Calculated properties

| Formula | Space group | Method | Formation energy [eV/atom] | observed |
|---|---|---|---|---|
| MnRuOCl4 | C2/c | r2SCAN+U | -1.10 | - |
| Lu2YBi3 | P63/mcm | r²SCAN | -0.95 | - |
| Sc2SeS2 | Immm | r2SCAN+rVV10 | -2.12 | - |
| La4Mn3O12 | P-1 | r²SCAN | -2.95 | - |
| γ-Pb3V2O8 | - | GGA-PBE | -1.88 | Pb3V2O8 (P21/c): formation enthalpy = -567.7 kcal/mol, or -1.894 eV/atom (powder, 298.15 K, from the elements, solution calorimetry) |
| Cu4VSCl6 | F-43m | r2SCAN+U | -0.83 | - |
| Zr2Ir3PtCu2 | Cmmm | r²SCAN | -0.69 | - |
| Hg3AlBr4 | P-1 | r2SCAN+D4 | -0.76 | - |
| Rb2SiSeS2 | C2/m | r2SCAN+rVV10 | -1.25 | - |
| CsNaCu6S4 | P-1 | r²SCAN | -0.54 | - |
| CoSbTe | P213 | r²SCAN | -0.14 | - |
| PdSi2S5 | Amm2 | optB86b-vdW | -0.56 | - |
| monoclinic KOH | P21 | GGA-PBE | -1.32 | KOH (P21/m): formation enthalpy = -425 kJ/mol, or -1.47 eV/atom (298 K) |
| Sr2CoTi2O7 | Cmcm | r2SCAN+U | -2.93 | - |
| Ni2O3 | R-3c | r2SCAN+U | -0.61 | Ni2O3 (phase not stated): formation enthalpy = -489.5 kJ/mol |
| Ca3ScBN4 | C2/m | r²SCAN | -1.43 | - |
| Zr5CuBi3 | P63/mcm | r²SCAN | -0.48 | - |
| Rb3Au2Cl | Cmcm | r2SCAN+rVV10 | -0.89 | - |
| Nb2Be2Zn | P4/mbm | r²SCAN | -0.16 | - |
| FePdF6 | P4/mmm | r2SCAN+U | -2.00 | - |
| TcAl2 | I4/mmm | r²SCAN | -0.45 | - |
| TlYS2 | R-3m | r2SCANh | -1.76 | - |
| Lu5Ir6Ge6 | Im-3m | r²SCAN | -0.86 | - |
| Ba2NiTaO6 | R3m | r²SCAN | -2.75 | - |
| InSiI5 | P1 | r2SCAN+rVV10 | -0.46 | - |
| KSc(C2O4)2·2H2O | P6222 | r2SCAN+rVV10 | -1.62 | - |
| LaOS | Cmce | r²SCAN | -2.90 | - |
| BaGa2Te4 | Cccm | r2SCAN+rVV10 | -0.93 | - |
| AgSbSe2 | Fd-3m | r2SCAN+rVV10 | -0.22 | AgSbSe2 (Fm-3m): formation enthalpy = -91 kJ/mol (298 K, EMF) |
| monoclinic Y2O3 | C2/m | r2SCAN+rVV10 | -3.90 | Y2O3 (Ia-3): formation enthalpy = -1908.5 kJ/mol, or -3.9561 eV/atom |
| elpasolite Rb2KGaF6 | Fm-3m | r²SCAN | -3.07 | - |
| Lu3Ga2B3O12 | Ia-3d | PBE0 | -2.77 | - |